Calculated properties

| formula | symmetry | case | theory | remark | result |
|---|---|---|---|---|---|
| triclinic In3O5 | P1, No. 1 | - | DFT (r2SCAN) | - | computed VBM–CBM gap 0.75 eV |
| tetragonal KGa2SbSe2 | P-4m2, No. 115 | - | r2SCAN+rVV10 | - | heat of formation -0.72 eV atom⁻¹ |
| Sn3O4 | C2/m | - | AFQMC on cohesion (with the RPA's size correction) | - | cohesive energy from auxiliary-field quantum Monte Carlo 4.60 eV atom⁻¹; correlation fraction of the cohesive energy (E_coh^corr/E_coh) 48 % |
| trigonal Sc4N | P-3m1, No. 164 | - | DFT (r2SCAN) | - | heat of formation -0.83 eV atom⁻¹ |
| Zr2As2Te | Pnma | - | r2SCAN+rVV10 | - | magnetic moment 0.00 μB/atom |
| Si2S5 | P-1 | - | r2SCAN+rVV10 | - | crystal density 2.08 g/cm3; formation energy ΔEcp relative to the most competing phases 21 meV atom⁻¹; cohesive energy Ec 4.20 eV atom⁻¹ |
| hexagonal FeNi3(0001) surface | P63/mmc, No. 194 | - | DFT (r2SCAN) | - | surface energy γ 2.20 J m-2 |
| monoclinic SrP3(111) surface | C2/m, No. 12 | - | DFT (r2SCAN) | - | work function Φ 4.58 eV |
| Co3NiPdPtCu4 | P4/mmm | - | DFT (r2SCAN) | the magnetic order is undecided | magnetic moment 0.66 μB/atom |
| Cu4Ti3O8 | P2/m | (12-1) surface | DFT (r2SCAN) | - | IP 5.42 eV |
| Ti2O3 | Pbcn | u: 5.7, double counting: following, bands: r2scan, kelvin: 600 | r2SCAN+DMFT at 600 K with U = 5.7 eV | - | percentage of magnetic-ion-derived states at the poorer edge of the DMFT gap Eg, reported as 0 if Eg is zero or set by a wide band 0.00 % |
| monoclinic Y2HfSi | C2/m, No. 12 | - | DFT (r2SCAN) | - | magnetic moment 0.00 μB/atom |
| orthorhombic SrFe2TeO6 | Cmc21, No. 36 | - | DFT (r2SCAN) | - | magnetic moment 0.00 μB/atom |
| orthorhombic Mn2FeBe | Imm2, No. 44 | - | DFT (r2SCAN) | - | highest magnetic moment on any atom 3.20 Bohr magnetons; magnetic polarization J 0.00 T; magnitude of the spin polarisation of the Fermi-level density of states 0.00 % |
| cubic Co3Tl4In3 | Im-3m, No. 229 | - | DFT (r2SCAN) | - | magnetic moment 0.00 μB/atom |
| rhombohedral bismuth chromite (BiCrO3) | R3c, No. 161 | - | DFT (r2SCAN) | - | bulk modulus 139 GPa |
| triclinic Ag5TiS4 | P-1, No. 2 | - | r2SCAN+rVV10 | - | crystal density 6.37 g/cm3; formation energy ΔEcp relative to the most competing phases 28 meV atom⁻¹; cohesive energy Ec 3.80 eV atom⁻¹; density of states at the Fermi level 0.18 per eV per atom |
| orthorhombic TiWN3 | Cmcm, No. 63 | NM calculation | DFT (r2SCAN) | - | crystal density 8.07 g/cm3; cohesive energy Ec 6.28 eV atom⁻¹; density of states at the Fermi level 0.088 per eV per atom |
| Sr2MgO2(SO4) | Pca21 | - | DFT (r2SCAN) | - | V/N 14.6 A^3/atom |
| hexagonal Ta3N2 | P63/mmc, No. 194 | - | DFT (r2SCAN) | - | computed VBM–CBM gap 0.00 eV |
| orthorhombic Zr3Co(010) surface | Cmcm, No. 63 | - | DFT (r2SCAN) | - | surface energy γ 1.49 J m-2 |
| GaSnNO4 | Pmn21 | - | r2SCAN+rVV10 | - | computed VBM–CBM gap 1.03 eV |
| monoclinic CaZnSnN2 | P21/m, No. 11 | - | DFT (r2SCAN) | - | heat of formation -0.53 eV atom⁻¹ |
| Fr3KPt2BiSb3 | Pm | - | r2SCAN+rVV10 | - | bulk modulus 17 GPa |